We ran DFT-r2SCAN on the (111) facet of Ti4MnRu3 (space group P4/mmm, no. 123) and found that its E_surf is 2.72 J m-2.
When the (021) facet of Ca7Ge3N2 (space group Cmmm, no. 65) is calculated with DFT-r2SCAN, the E_surf is 0.90 J m-2.
We ran DFT-r2SCAN on the (114) facet of α-NbPd3 and found that its E_surf is 2.19 J m-2.
We ran DFT-r2SCAN on the (010) facet of LiTmW2O8 (space group P2/c, no. 13) and found that its E_surf is 0.60 J m-2.
We ran r2SCAN+rVV10 on the (010) facet of columbite TiO2 and found that its E_surf is 1.33 J m-2. Experiment gives TiO2 (rutile, P42/mnm) a mean surface energy of 2.2 J/m² (calorimetry).
When the (11-21) facet of Sr5Bi3 (space group P63/mcm, no. 193) is calculated with DFT-r2SCAN (remark: perhaps lowered by a distortion), the E_surf is 0.58 J m-2.
We ran DFT-r2SCAN on the (041) facet of Sr3Pt2Zn3 (space group Cmcm, no. 63) and found that its E_surf is 0.59 J m-2.
We ran DFT-PBEsol on the (100) facet of Sc6TcPd5 (space group Cmmm, no. 65) and found that its E_surf is 1.49 J m-2.